First-principles data

Cl on O's site in amorphous InGaZnO4 of low density (5.24 g/cm³), charge +1, as a chloride ion, with Cl bonded to Ga at 2.28 Å, In at 2.84 Å by r²SCAN (remark: a learned potential made the glass) -> ω$_{max}$ of the defect (harmonic, host fixed) 280 cm⁻¹, net atomic charge of that Cl from Bader analysis -0.68 e